Simulation summary

When hexagonal Pt$_{2}$B (0001) deposited on α-SrTa$_{2}$O$_{6}$ (100) is calculated with r2SCAN+rVV10 (remark: this method failed a lab check: work of separation), the work of separation (WoS) is 0.832 J/m².